Relaxed structures from a DFT study of Ru on Nb's site at the 1/2⟨111⟩ 71° mixed dislocation in Nb (Im-3m)

They can include metastable forms and reference structures, such as a clean host or a free molecule. Learned potentials proposed many of the starting structures, and made any amorphous part.

The defect in the perfect supercell (Nb215Ru), relaxed in PBEsol with the first 36 atoms held:
216
Lattice="21.3781 0 -0.9448 12.0252 20.8283 0 0 0 8.5031" pbc="T T T"
Nb 8.017 9.257 0
Nb 12.025 11.571 0
Nb 24.05 13.886 0
Nb 20.042 16.2 0
Nb 10.689 9.257 0.945
Nb 6.681 11.571 0.945
Nb 18.706 13.886 0.945
Nb 22.714 16.2 0.945
Nb 9.353 6.943 1.89
Nb 9.353 11.571 1.89
Nb 21.378 13.886 1.89
Nb 21.378 18.514 1.89
Nb 8.017 9.257 2.834
Nb 12.025 11.571 2.834
Nb 24.05 13.886 2.834
Nb 20.042 16.2 2.834
Nb 10.689 9.257 3.779
Nb 6.681 11.571 3.779
Nb 18.706 13.886 3.779
Nb 22.714 16.2 3.779
Nb 9.353 6.943 4.724
Nb 9.353 11.571 4.724
Nb 21.378 13.886 4.724
Nb 21.378 18.514 4.724
Nb 8.017 9.257 5.669
Nb 12.025 11.571 5.669
Nb 24.05 13.886 5.669
Nb 20.042 16.2 5.669
Nb 10.689 9.257 6.614
Nb 6.681 11.571 6.614
Nb 18.706 13.886 6.614
Nb 22.714 16.2 6.614
Nb 9.353 6.943 7.558
Nb 9.353 11.571 7.558
Nb 21.378 13.886 7.558
Nb 21.378 18.514 7.558
Nb 21.353 0.044 -0.933
Nb 8.014 0.001 0
Nb 16.047 0.008 0
Nb 3.99 2.314 0.001
Nb 12.031 2.314 0.002
Ru 20.041 2.313 -0.002
Nb 8.014 4.629 0
Nb 16.047 4.622 -0.001
Nb 24.036 4.62 -0.003
Nb 12.03 6.94 0.001
Nb 20.042 6.928 -0.002
Nb 16.037 9.253 -0.002
Nb 24.047 9.251 -0.001
Nb 20.043 11.566 0
Nb 8.019 13.889 0.001
Nb 16.033 13.885 -0.002
Nb 12.026 16.208 -0.003
Nb 28.062 16.206 -0.001
Nb 16.026 18.518 -0.004
Nb 24.055 18.517 0
Nb 32.067 18.53 -0.001
Nb 2.659 0.007 0.942
Nb 10.693 -0.001 0.944
Nb 18.732 0.046 0.93
Nb 6.676 2.314 0.941
Nb 14.716 2.314 0.941
Nb 22.663 2.312 0.928
Nb 10.693 4.628 0.944
Nb 18.732 4.585 0.929
Nb 6.676 6.94 0.944
Nb 14.705 6.939 0.948
Nb 22.706 6.927 0.938
Nb 18.705 9.25 0.946
Nb 14.698 11.573 0.946
Nb 22.712 11.568 0.943
Nb 10.688 13.891 0.944
Nb 26.723 13.886 0.946
Nb 14.694 16.205 0.945
Nb 30.73 16.208 0.947
Nb 18.701 18.518 0.943
Nb 26.73 18.519 0.948
Nb 5.338 0.005 1.889
Nb 13.371 0.004 1.888
Nb 21.373 0.007 1.885
Nb 9.356 2.315 1.889
Nb 17.379 2.314 1.889
Nb 5.338 4.623 1.889
Nb 13.373 4.624 1.889
Nb 21.372 4.62 1.884
Nb 17.375 6.937 1.886
Nb 25.378 6.935 1.886
Nb 21.377 9.246 1.886
Nb 5.342 9.253 1.888
Nb 13.363 9.256 1.888
Nb 17.37 11.571 1.889
Nb 25.385 11.569 1.888
Nb 13.358 13.888 1.889
Nb 17.367 16.205 1.888
Nb 25.388 16.201 1.89
Nb 13.352 18.529 1.883
Nb 29.401 18.523 1.886
Nb 8.017 0.001 2.833
Nb 16.051 0.006 2.832
Nb 4.001 2.314 2.828
Nb 12.029 2.314 2.834
Nb 20.042 2.313 2.783
Nb 8.018 4.628 2.833
Nb 16.052 4.623 2.831
Nb 24.037 4.616 2.829
Nb 12.031 6.941 2.835
Nb 20.038 6.925 2.83
Nb 16.036 9.255 2.834
Nb 24.048 9.253 2.832
Nb 20.041 11.567 2.834
Nb 8.016 13.887 2.834
Nb 16.032 13.889 2.834
Nb 12.023 16.212 2.832
Nb 28.061 16.204 2.836
Nb 16.025 18.521 2.832
Nb 24.056 18.516 2.834
Nb 32.064 18.532 2.831
Nb 2.659 0.011 3.773
Nb 10.691 0 3.778
Nb 18.715 0.014 3.781
Nb 6.678 2.315 3.778
Nb 14.696 2.313 3.787
Nb 22.698 2.314 3.778
Nb 10.692 4.628 3.779
Nb 18.714 4.615 3.779
Nb 6.677 6.939 3.777
Nb 14.703 6.938 3.779
Nb 22.714 6.942 3.783
Nb 18.709 9.252 3.777
Nb 14.697 11.573 3.779
Nb 22.713 11.568 3.777
Nb 10.687 13.89 3.778
Nb 26.723 13.886 3.779
Nb 14.696 16.202 3.778
Nb 18.702 18.518 3.778
Nb 26.727 18.519 3.78
Nb 5.338 0.002 4.721
Nb 13.368 0.001 4.725
Nb 21.37 0.014 4.72
Nb 9.354 2.314 4.723
Nb 17.386 2.315 4.72
Nb 5.338 4.627 4.721
Nb 13.368 4.627 4.725
Nb 21.369 4.614 4.718
Nb 17.369 6.946 4.716
Nb 21.376 9.25 4.723
Nb 5.343 9.255 4.721
Nb 13.363 9.255 4.726
Nb 17.372 11.569 4.724
Nb 25.386 11.571 4.724
Nb 13.359 13.888 4.723
Nb 9.355 16.206 4.723
Nb 17.368 16.202 4.722
Nb 25.388 16.202 4.726
Nb 13.362 18.512 4.73
Nb 29.394 18.514 4.718
Nb 8.015 0 5.668
Nb 16.047 0.012 5.671
Nb 4.01 2.315 5.658
Nb 12.029 2.314 5.669
Nb 20.041 2.315 5.715
Nb 8.015 4.629 5.669
Nb 16.047 4.618 5.671
Nb 24.032 4.622 5.669
Nb 4.004 6.937 5.666
Nb 12.029 6.938 5.67
Nb 20.046 6.925 5.669
Nb 16.035 9.255 5.669
Nb 24.048 9.252 5.666
Nb 20.044 11.567 5.669
Nb 8.018 13.888 5.67
Nb 16.034 13.884 5.668
Nb 12.022 16.205 5.669
Nb 28.061 16.203 5.67
Nb 16.029 18.519 5.668
Nb 24.053 18.518 5.67
Nb 32.071 18.532 5.67
Nb 2.655 0.006 6.613
Nb 10.689 0.001 6.614
Nb 18.712 0.008 6.614
Nb 6.678 2.315 6.612
Nb 14.706 2.315 6.617
Nb 22.705 2.314 6.609
Nb 10.689 4.628 6.614
Nb 18.711 4.621 6.614
Nb 6.676 6.941 6.613
Nb 14.707 6.936 6.615
Nb 22.709 6.934 6.614
Nb 18.708 9.246 6.614
Nb 14.699 11.568 6.614
Nb 22.715 11.569 6.613
Nb 10.69 13.89 6.614
Nb 26.724 13.888 6.614
Nb 14.695 16.203 6.613
Nb 30.732 16.211 6.615
Nb 18.7 18.516 6.613
Nb 26.731 18.522 6.615
Nb 5.334 0.005 7.558
Nb 13.368 0.005 7.557
Nb 9.351 2.314 7.557
Nb 17.42 2.316 7.571
Nb 5.334 4.624 7.558
Nb 13.368 4.624 7.557
Nb 21.352 4.581 7.569
Nb 17.379 6.928 7.562
Nb 25.38 6.938 7.553
Nb 21.379 9.249 7.555
Nb 5.343 9.255 7.557
Nb 13.364 9.253 7.559
Nb 17.373 11.569 7.558
Nb 25.386 11.571 7.557
Nb 13.361 13.887 7.558
Nb 17.368 16.201 7.559
Nb 25.388 16.204 7.56
Nb 13.356 18.521 7.56
Nb 29.403 18.529 7.562
